At the rev-vdW-DF2 level, h-BN (space group P63/mmc) (-4.5% biaxial strain in the (0001) plane, other dimensions held) (remark: doubtful) shows a direction-averaged hole mass mh (harmonic mean) of 0.948 m0.

At the hybrid DFT (HSE06) level, Au₂BaSi (space group P6₃/mmc, #194) shows a formation energy from the elements of -0.41 eV atom⁻¹.